Computed values

Task: estimate the PBEsol result for Zr4CN3 [R-3m] ((10-10) plane strained biaxially by +1.5%, remaining dimensions unchanged).
Answer: density of states within about 0.2 eV of the Fermi energy 0.306 states/eV per atom, E_strained − E_unstrained 9.929 meV/atom and ⟨σ∥⟩ (tension positive) 8.683 GPa

Q: What does MACE-MPA-0 (machine-learned potential) give for Ti2Ta2Ru5Al [Amm2]?
A: The cell volume per atom is 14.9 Å³ per atom.

Q: What does PBEsol give for HfCo2NiSi4 [Pm]?
A: The E_form is -0.51 eV/atom.

Task: estimate the TASK result for Ba3ZrTi2O9 [P4/mmm].
Answer: theoretical minimum vertical band gap 2.725 eV

Q: What does PBEsol give for Li4OS [P-43m]?
A: The E_form is -1.32 eV/atom.

Task: estimate the PET-MAD-S 1.6 (machine-learned potential) result for NbMo3C2N2 [Pmm2].
Answer: VRH shear modulus G 167.7 GPa and Young's modulus E in the Hill approximation 416.8 GPa

Task: estimate the rev-vdW-DF2 result for ZrWS2 [Pmm2].
Answer: E_form -0.93 eV/atom

Q: What does PBE give for Pt2O [P-3m1]?
A: The mass density is 16.47 g cm⁻³, the mean NN distance is 2.343 angstrom, the lattice parameter along the a axis is 3.475 angstrom, the c is 3.915 angstrom and the mean bond length between the Pt site and its 3 nearest neighbours is 2.343 angstrom.